{"formula": "lithium lutetium palladium silicide LiLuPdSi", "sg": "F-43m, #216", "xc": "DFT-r2SCAN", "electron band mass [mₑ]": 0.44}